Compound & Method & Remark & Upper limit of log10 k∞ (k∞ in s⁻¹) at 200 °C & Upper limit of log10 k∞ (k∞ in s⁻¹) at 300 °C & Upper limit of log10 k∞ (k∞ in s⁻¹) at 400 °C \\
\hline
gas-phase reaction TiBr(OMe)3 → TiBr(OMe)2 + OMe & a collision-limit estimate on CCSD(T)//PBE0-D3(BJ) & not checked against measurements & -24.8 & -17.1 & -11.6 \\
the gas-phase reaction ScCl2(OMe) → ScCl2 + OMe & a collision-limit estimate on ωB97M-V//PBE0-D3(BJ) & not checked against measurements; unsure, as CCSD(T) disagrees & -34.4 & -25.2 & -18.8 \\